Formula & Case & Theory & Remark & Result \\
\hline
initially bare Nb(110), after adsorbing 1.1 I per nm² & reaction 1/2 I2(g) → I(surface), 0.92 nm² cell & RPBE//r2SCAN+rVV10 & r2SCAN+rVV10 missed its lab check & average ΔE of reaction over the coverage range from zero to the present coverage -2.44 eV \\
fluorinated monoclinic ZrO2(001), with 7.5 bridging F per nm², after replacing 0.9 O per nm² by 2 F each & reaction O(surface) + F2(g) → 2 F(surface) + 1/2 O2(g), 1.07 nm² cell & RPBE//r2SCAN+rVV10 & not checked against measurements; a rebuilt layer, which a real surface needn't reach & average ΔE of reaction over the coverage range from zero to the present coverage -4.30 eV \\
N-covered Rh(111) at a coverage of 4.0 N atoms/nm², starting from the clean surface & reaction NH3(g) → N(surface) + 3/2 H2(g), in-plane supercell area: 0.75 nm2 & r2SCAN+rVV10 & this method missed its lab check; its electronic state is in doubt; r2SCAN+rVV10's magnetism here may be an artefact & average ΔE of reaction over the coverage range from zero to the present coverage 0.50 eV \\
initially bare rutile GeO2(110), after replacing 5.6 O per nm² by S & reaction O(surface) + H2S(g) → S(surface) + H2O(g), 1.07 nm² cell & RPBE//r2SCAN+rVV10 & not checked against measurements; a rebuilt layer, which a real surface needn't reach; sensitive to the slab's thickness & average ΔE of reaction over the coverage range from zero to the present coverage 0.01 eV; mean ΔE$_{rxn}$ from 3.7 nm⁻² up to this coverage -0.03 eV \\
O-covered Ag(100) at a coverage of 24.1 O atoms/nm², starting from the clean surface & reaction H2O(g) → O(surface) + H2(g), in-plane supercell area: 1.33 nm2 & r2SCAN+rVV10 & this method missed its lab check; a rebuilt layer, which a real surface needn't reach; the slab may be too thin & average ΔE of reaction over the coverage range from zero to the present coverage 1.99 eV \\
GaAs (110) surface, bare before adsorption, with 11.8 × 10¹⁴ F atoms/cm² adsorbed & reaction F(g) → F(surface), in-plane supercell area: 1.35 nm2 & rev-vdW-DF2//r2SCAN+rVV10 & r2SCAN+rVV10 missed its lab check on metals; a rebuilt layer, which a real surface needn't reach & average ΔE of reaction over the coverage range from zero to the present coverage -4.47 eV \\
initially bare 4H-SiC(11$\bar{2}$0) slab + 3.7 S nm⁻² & reaction 1/2 S2(g) → S(surface), in-plane supercell area: 1.07 nm2 & HSE06//r2SCAN+rVV10 & r2SCAN+rVV10 missed its lab check on metals & average ΔE of reaction over the coverage range from zero to the present coverage -2.22 eV; mean ΔE$_{rxn}$ from 0.9 nm⁻² up to this coverage -2.30 eV \\
initially bare Ru(10-10), after adsorbing 17.4 Cl per nm² & reaction Cl(g) → Cl(surface), 0.92 nm² cell & RPBE//r2SCAN+rVV10 & r2SCAN+rVV10 missed its lab check; a rebuilt layer, which a real surface needn't reach; its electronic state is in doubt; r2SCAN+rVV10's magnetism here may be an artefact & average ΔE of reaction over the coverage range from zero to the present coverage -2.28 eV \\
ZrN (100) surface, bare before adsorption, with 2.4 × 10¹⁴ Br atoms/cm² adsorbed & reaction Br(g) → Br(surface), in-plane supercell area: 0.84 nm2 & rev-vdW-DF2//r2SCAN+rVV10 & not checked against measurements & average ΔE of reaction over the coverage range from zero to the present coverage -3.97 eV \\
F-covered Si(111) at 7.8 F atoms/nm², starting from the clean (2×2) reconstruction with adatoms and rest atoms & reaction HF(g) → F(surface) + 1/2 H2(g), in-plane supercell area: 1.53 nm2 & HSE06//r2SCAN+rVV10 & r2SCAN+rVV10 missed its lab check on metals; a rebuilt layer, which a real surface needn't reach & average ΔE of reaction over the coverage range from zero to the present coverage -1.75 eV \\
initially clean (1$\bar{1}$02) facet of α-phase Al$_{2}$O$_{3}$ with HBr adsorbed to a surface density of 1.6 × 10¹⁴ molecules/cm² & reaction HBr(g) → HBr(surface, split or whole), in-plane supercell area: 1.22 nm2 & r2SCAN+rVV10 & not checked against measurements & average ΔE of reaction over the coverage range from zero to the present coverage -2.07 eV; mean ΔE$_{rxn}$ from 0.8 nm⁻² up to this coverage -2.09 eV \\
initially bare Pd(111), after adsorbing 5.1 Cl per nm² & reaction HCl(g) → Cl(surface) + 1/2 H2(g), 0.79 nm² cell & r2SCAN+rVV10 & this method missed its lab check; its electronic state is in doubt; r2SCAN+rVV10's magnetism here may be an artefact & average ΔE of reaction over the coverage range from zero to the present coverage -1.10 eV \\
GaN (10$\bar{1}$0) surface, bare before adsorption, with 4.1 × 10¹⁴ Cl atoms/cm² adsorbed & reaction 1/2 Cl2(g) → Cl(surface), in-plane supercell area: 0.99 nm2 & RPBE//r2SCAN+rVV10 & not checked against measurements & average ΔE of reaction over the coverage range from zero to the present coverage -1.10 eV; mean ΔE$_{rxn}$ from 2.0 nm⁻² up to this coverage -1.04 eV \\
initially clean monoclinic WO$_{3}$(001) with 5.5 O per nm² each replaced by 2 Br & reaction O(surface) + Br2(g) → 2 Br(surface) + 1/2 O2(g), in-plane supercell area: 1.08 nm2 & rev-vdW-DF2//r2SCAN+rVV10 & not checked against measurements; a rebuilt layer, which a real surface needn't reach & average ΔE of reaction over the coverage range from zero to the present coverage 1.30 eV \\
N-covered Ir(100) at a coverage of 0.9 N atoms/nm², starting from the clean surface & reaction 1/2 N2(g) → N(surface), in-plane supercell area: 1.18 nm2 & rev-vdW-DF2//r2SCAN+rVV10 & r2SCAN+rVV10 missed its lab check & average ΔE of reaction over the coverage range from zero to the present coverage -0.20 eV \\
β-Si3N4(10-10) with 4.5 NH2 and 4.5 NH per nm², after replacing 3.0 NH2 per nm² by F & reaction NH2(surface) + 1/2 F2(g) → F(surface) + 1/2 N2(g) + H2(g), 1.32 nm² cell & rev-vdW-DF2//r2SCAN+rVV10 & not checked against measurements & average ΔE of reaction over the coverage range from zero to the present coverage -2.87 eV \\
initially bare TiN(100), after adsorbing 11.2 S per nm² & reaction 1/2 S2(g) → S(surface), 0.71 nm² cell & RPBE//r2SCAN+rVV10 & not checked against measurements; a rebuilt layer, which a real surface needn't reach & average ΔE of reaction over the coverage range from zero to the present coverage -0.67 eV; mean ΔE$_{rxn}$ from 8.4 nm⁻² up to this coverage -0.23 eV \\